DFT results

According to ωB97M-V without VV10//ωB97X-D3(BJ), gaseous VOCl2 (name: dichlorooxovanadium) (remark: not checked against measurements) has a mean static electronic polarizability ⟨α⟩ of 9.38 Å^3.
According to ωB97M-V without VV10//ωB97X-D3(BJ), gaseous WHCl2 (name: dichlorohydridotungsten) (remark: not checked against measurements) has a mean static electronic polarizability ⟨α⟩ of 10.7 Å^3.
At the ωB97M-V without VV10//ωB97X-D3(BJ) level, gaseous BOCl (name: chlorooxoboron) (remark: not checked against measurements) shows a mean static electronic polarizability ⟨α⟩ of 4.35 Å^3.
At the ωB97M-V without VV10//ωB97X-D3(BJ) level, gaseous ZnCl(OH) (name: chloro(hydroxo)zinc) (remark: not checked against measurements) shows a mean static electronic polarizability ⟨α⟩ of 6.15 Å^3.
According to ωB97M-V without VV10//ωB97X-D3(BJ), gaseous MoCp(NO) (name: (cyclopentadienyl)(nitrosyl)molybdenum) (remark: not checked against measurements; a ground state's spin is unsure; spin-contaminated) has a mean static electronic polarizability ⟨α⟩ of 16.9 Å^3.
At the ωB97M-V without VV10//ωB97X-D3(BJ) level, gaseous SOBr2 (name: thionyl bromide) (remark: not checked against measurements) shows a mean static electronic polarizability ⟨α⟩ of 11.1 Å^3.
At the ωB97M-V without VV10//ωB97X-D3(BJ) level, gaseous GeH2(OMe)2 (name: dimethoxygermane) (remark: not checked against measurements) shows a mean static electronic polarizability ⟨α⟩ of 9.59 Å^3.
At the ωB97M-V without VV10//ωB97X-D3(BJ) level, gaseous MnF3 (name: manganese trifluoride) (remark: not checked against measurements) shows a mean static electronic polarizability ⟨α⟩ of 4.29 Å^3.
According to ωB97M-V without VV10//ωB97X-D3(BJ), gaseous RuF(CO)2 (name: dicarbonylfluororuthenium) (remark: not checked against measurements) has a mean static electronic polarizability ⟨α⟩ of 9.25 Å^3.
According to ωB97M-V without VV10//ωB97X-D3(BJ), gaseous SnCl3(NH2) (name: amidotrichlorotin) (remark: not checked against measurements) has a mean static electronic polarizability ⟨α⟩ of 13.1 Å^3.
According to ωB97M-V without VV10//ωB97X-D3(BJ), gaseous Ga(OH)3 (name: trihydroxogallium) (remark: not checked against measurements) has a mean static electronic polarizability ⟨α⟩ of 5.82 Å^3.
At the ωB97M-V without VV10//ωB97X-D3(BJ) level, gaseous BrF5 (name: bromine pentafluoride) (remark: not checked against measurements) shows a mean static electronic polarizability ⟨α⟩ of 5.83 Å^3.